nitrogen-on-oxygen substitutional defect in amorphous indium-gallium-zinc oxide (In:Ga:Zn molar ratio of 1:1:2), at an O site originally bonded to Ga at 1.90 Å, Zn at 2.08 Å, In at 2.09 Å, Zn at 2.25 Å, Fermi level at the conduction band minimum, against ½N2 and ½O2 by r2SCAN (remark: a learned potential made the glass; not checked against measurements, and a related check on crystals missed; a single hole may be bound too weakly; one site in one model) -> energy required to form the defect in charge state 0 4.42 eV
NiO(EtCp) adsorbed on Ni(111) by rev-vdW-DF2 (remark: this method missed its lab check) -> formation energy referenced to solid Ni and gas-phase CH₄, H₂O and H₂ 6.25 eV